Calculated properties

| compound | space group | functional | remark | SrS–SrSe mixing energy (Fm-3m endmembers as reference) [meV per atom] |
|---|---|---|---|---|
| ordered SrSe0.75S0.25 | Pm-3m | r²SCANh | doubtful: it includes the strain energy of another functional's geometry | 10.26 |